ordered In₀.₂₅Ga₀.₇₅Sb [I4̄2m, #121], I-42m order; PET-OMat-S (machine-learned potential); ΔHf: -0.12 eV per atom
Sr₃NAs [Pnma, #62]; PW91 (remark: doubtful: it includes the strain energy of another functional's geometry); ΔHf: -1.15 eV per atom
AuNi₂ [Immm, #71]; GGA-PBEsol; ΔHf: 0.10 eV per atom
ScLuTa₂O₈ [P2, #3]; r²SCAN; ΔHf: -3.52 eV per atom
MgPt₂In₃ [R3m, #160]; WC; ΔHf: -0.50 eV per atom
Ta₂CAl [R3̄m, #166]; PET-MAD-S 1.6 (machine-learned potential); ΔHf: -0.57 eV per atom
indium(I) bromide (InBr), 2D slab; GGA-PBE; ΔHf: -0.72 eV per atom
ZrIn₈ [I4/mmm, #139]; PET-OMat-S (machine-learned potential); ΔHf: 0.01 eV per atom